{"formula": "single water molecule incorporated molecularly or as two hydroxyl groups in amorphous InGaZnO4 with a low density of 4.75 g cm⁻³", "case": "at a site beside a void where it rests at charge 0 as two hydroxyls, with O bonded to Ga at 1.84 Å, In at 2.45 Å, and O bonded to Zn at 1.92 Å, In at 2.25 Å", "xc": "DD-PBE0", "remark": "a learned potential made the glass; not checked against measurements, and a related check on crystals missed; one site in one model", "energy of two hydroxyls relative to the intact molecule [eV]": -0.40}